DFT results

* Co2AgCuAl6 (space group P3m1), at 3 GPa: GGA-PBEsol calculated E_g 0.0 eV
* monoclinic ordered K1.75Li1.25SbO4 (space group P2): GGA-PBEsol formation energy from the elements -1.7 eV/atom
* Mg2Hg3Te5 (space group I-4m2): GGA-PBEsol (remark: doubtful: the gap is so narrow that the bands may be inverted) electron effective mass 0.03 m_e
* trigonal V2TeSe6 (space group P-31m): rev-vdW-DF2 formation energy from the elements -0.4 eV/atom